Simulation summary

[DD-PBE0 on HSE06 geometries] rutile tin dioxide, Sn-site Ni, charge -2, spin 1, about D2h symmetry, nucleus: Sn with 6 O at 2.01 to 2.09 Å, 3.68 Å from the atom with the most spin, mean of 4 alike (remark: the isotropic part lacks core polarization): isotropic ¹¹⁹Sn hyperfine coupling constant A_iso = -38.1 MHz, anisotropic part (A∥ − a)/2 of the ¹¹⁹Sn hyperfine interaction = -1.52 MHz